Compound  System  Method  Remark  Result
CHCHCH* on the Si-terminated hexagonal MoSi2(10-11) surface  -  rev-vdW-DF2  -  Bader charge on the adsorbate (net) -1.72 e; Δφ on adsorption at 1.07 nm² per adsorbate -0.39 eV; wavenumber of the stiffest harmonic adsorbate mode 3046 cm-1
Mo(PhEt) adsorbed on Mo(111)  PhEt: ethylbenzene  rev-vdW-DF2  -  Bader charge on the adsorbate (net) -0.10 e; Δφ on adsorption at 1.2 nm² per adsorbate -0.71 eV; wavenumber of the stiffest harmonic adsorbate mode 3103 cm-1
PCH3 adsorbed on Cu(111)  -  rev-vdW-DF2  -  Bader charge on the adsorbate (net) -0.14 e; Δφ on adsorption at 0.9 nm² per adsorbate -0.66 eV; wavenumber of the stiffest harmonic adsorbate mode 3040 cm-1
NMe3 adsorbed on bare Rh(111)  coverage 1.01 per nm², intact  r2SCAN+rVV10  -  Bader charge on the adsorbate (net, positive for electron loss) 0.14 e; work function change upon adsorption -1.26 eV
TiBr4 adsorbed on the Br-precovered Si-terminated C54-TiSi2(111) surface (8.8 Br/nm²)  surface cell area 1.36 nm²  rev-vdW-DF2  the surface itself rearranges; it may split as it lands; the layer has a lower arrangement that the search missed; the search may have missed a lower arrangement of the layer; may include a further rebuilding of the surface; the layer is metastable  Bader charge on the adsorbate (net) -0.01 e; adsorption-induced work function change -0.02 eV; wavenumber of the stiffest harmonic adsorbate mode 386 cm-1
ZrCl4 adsorbed on α-quartz SiO2(0001) with 9.7 geminal silanols per nm²  coverage 0.70 per nm², intact  r2SCAN+rVV10  -  Bader charge on the adsorbate (net, positive for electron loss) -0.04 e; vacuum level shift upon adsorption 0.74 eV
HNMe2 adsorbed on bare Ge(100), with buckled dimers (p(2×2))  coverage 0.78 per nm², intact  r2SCAN+rVV10  -  Bader charge on the adsorbate (net, positive for electron loss) 0.13 e; vacuum level shift upon adsorption -0.85 eV
CH2CNHC/CoSi(100) with mixed Co/Si termination  -  rev-vdW-DF2  -  Bader charge on the adsorbate (net) -1.34 e; Δφ on adsorption at 1.17 nm² per adsorbate -0.40 eV; wavenumber of the stiffest harmonic adsorbate mode 3364 cm-1
HCl adsorbed on OH/H2O-terminated GaN(0001), 3 OH and 1 H2O per 4 top Ga atoms  undissociated, 0.95 molecules/nm²  r2SCAN+rVV10  the slab has an unscreened polarization field; the surface is metastable, as it has a lower form; at best metastable, as a reacted form is lower in r2SCAN+rVV10  Bader charge on the adsorbate (net, positive for electron loss) -0.07 e; vacuum level shift upon adsorption 0.61 eV
EtSH adsorbed on bare bixbyite In2O3(111)  coverage 0.56 per nm², intact  r2SCAN+rVV10  at best metastable, as a reacted form is lower in r2SCAN+rVV10  Bader charge on the adsorbate (net, positive for electron loss) 0.08 e; vacuum level shift upon adsorption -0.33 eV
CH4 on Ir(111) precovered with 0.25 ML O in fcc sites, (2×2) cell  undissociated, 0.98 molecules/nm²  r2SCAN+rVV10  -  Bader charge on the adsorbate (net, positive for electron loss) 0.04 e; work function change upon adsorption -0.30 eV
PhSH adsorbed on TiN(111), with a full layer of O in the places of the next N, and H on one O in three  undissociated, 1.08 molecules/nm²  r2SCAN+rVV10  an idealized termination  Bader charge on the adsorbate (net, positive for electron loss) 0.07 e; work function change upon adsorption 0.06 eV